crystal  space group  system  measured  method  result
BaCa2MnAs3  Pnma  -  -  PBE  a-axis lattice constant 13.28 Å; lattice parameter b 4.290 Å; c-axis length 13.72 Å
ZnSiN2  R3m  -2.25% uniaxial deformation along [11-20]  -  PBEsol  a-axis lattice constant 3.061 Å; c-axis length 15.55 Å; crystallographic density Dx 4.874 g/cm³; mean NN distance 1.771 Å; shortest N–neighbor distance in the first coordination shell 1.651 Å; longest N–neighbour distance in the first coordination sphere 2.089 Å
Rb3VO3  P21/c  -  -  PBE+U  a-axis lattice constant 7.082 Å; lattice parameter b 11.86 Å; c-axis length 7.347 Å; β angle of the conventional unit cell 99.90 degrees
Fe2SSe  P-6m2  P = 4 GPa  -  PBEsol  a-axis lattice constant 3.349 Å; c-axis length 5.145 Å; crystallographic density Dx 7.401 g/cm³; mean NN distance 2.296 Å
alpha-SrSi2  -  -4.5% (111) biaxial strain  unstrained SrSi2 (SrSi2 type, P4332): a = 6.54 Å; unstrained SrSi2 (cubic, P4332): density 3.35 g/cm³  r2SCAN  a-axis lattice constant 6.401 Å; crystallographic density Dx 3.654 g/cm³; mean NN distance 2.590 Å; shortest Sr–neighbor distance in the first coordination shell 3.110 Å; longest Sr–neighbour distance in the first coordination sphere 3.457 Å; lattice strain Δd/d0 of the (111) planes 2.509 %
Y3InN4  Cmmm  -  -  PBEsol  a-axis lattice constant 6.731 Å; lattice parameter b 9.690 Å; c-axis length 3.411 Å; crystallographic density Dx 6.531 g/cm³; mean NN distance 2.382 Å
VWO5  I4mm  P = 12 GPa  -  PBE  a-axis lattice constant 5.093 Å; c-axis length 8.351 Å; crystallographic density Dx 4.825 g/cm³; mean NN distance 1.781 Å; shortest V–neighbor distance in the first coordination shell 1.737 Å; longest V–neighbour distance in the first coordination sphere 1.803 Å
PbCdSSe  P-6m2  P = 6 GPa  -  PBE+D3(BJ)  a-axis lattice constant 4.584 Å; c-axis length 12.09 Å; crystallographic density Dx 6.498 g/cm³; mean NN distance 2.619 Å; shortest S–neighbor distance in the first coordination shell 2.587 Å; longest S–neighbour distance in the first coordination sphere 2.651 Å
Fe2AlO4  R3m  -  -  PBE+U  a-axis lattice constant 5.899 Å; c-axis length 29.34 Å
KPtCoF5  Imma  -  -  PBE+U  a-axis lattice constant 6.289 Å; lattice parameter b 7.465 Å; c-axis length 10.76 Å
PbGeCl4  R-3m  -  -  PBE  a-axis lattice constant 4.871 Å; c-axis length 23.41 Å; crystallographic density Dx 4.366 g/cm³; mean NN distance 2.886 Å
RbYOTe  Pmm2  -2.25% (001) biaxial strain  -  PBEsol  a-axis lattice constant 3.793 Å; lattice parameter b 5.214 Å; c-axis length 6.520 Å; crystallographic density Dx 4.095 g/cm³; mean NN distance 2.519 Å; shortest Y–neighbor distance in the first coordination shell 2.127 Å
BaFe4Sn2  I4/mcm  -  -  PBE  a-axis lattice constant 8.358 Å; c-axis length 7.787 Å
Ag  -  P = 5 GPa  Ag (Fm-3m) at ambient pressure: density 10490 kg/m³ (>99% pure); Ag (fcc, Fm-3m): a = 4.09 Å (in calcined multiphase oxide composite powder, XRD Rietveld refinement)  PBE  a-axis lattice constant 4.081 Å; crystallographic density Dx 10.54 g/cm³; mean NN distance 2.885 Å; shortest Ag–neighbor distance in the first coordination shell 2.885 Å; longest Ag–neighbour distance in the first coordination sphere 2.885 Å; dilatation ΔV/V -4.745 %
TiMo3N4  P-6m2  +2% biaxial strain in the (11-20) plane  -  r2SCAN  a-axis lattice constant 2.883 Å; c-axis length 11.55 Å; crystallographic density Dx 7.950 g/cm³; mean NN distance 2.153 Å; shortest N–neighbor distance in the first coordination shell 2.129 Å; longest N–neighbour distance in the first coordination sphere 2.294 Å
FeNiS4  P2/m  -1% uniaxial deformation along [100]  -  LDA  a-axis lattice constant 4.401 Å; lattice parameter b 3.401 Å; c-axis length 5.371 Å; crystallographic density Dx 5.017 g/cm³; mean NN distance 2.178 Å; shortest S–neighbor distance in the first coordination shell 2.109 Å